Compound  Space group  System  Functional  Result
TiNi6Ga  P4/mmm  +5.4% shear strain between [100] and [001]  hybrid DFT (HSE06)  density of states within about 0.2 eV of the Fermi energy 0.479 states/eV per atom; total energy per atom referenced to zero strain 13.48 meV per atom; σ_shear 7.136 GPa
Ag2Cr3NbS8  R-3m  spins 120° order  DFT (PBEsol)  net magnetic moment μ 0.0 μB/atom